| Formula | Space group | Case | Method | Migration barrier in all three directions [eV] |
|---|---|---|---|---|
| BaAu<sub>2</sub>P<sub>4</sub> (barium gold phosphide) | No. 70 | migration of the Ba vacancy, ion charge: 2, path: the easiest that leads in all three directions | r2SCAN on a learned potential's paths | 3.05 |